Calculated properties

At the Tersoff (force field) level, orthorhombic Ge1 Si1 (space group Pmma) shows an energy relative to the zinc blende structure of -1.65 meV/atom.

At the r²SCAN+D3(BJ) level, wurtzite AlAs (space group P63mc) (remark: doubtful: it includes the strain energy of another functional's geometry) shows an energy relative to the zinc blende structure of 6.87 meV/atom.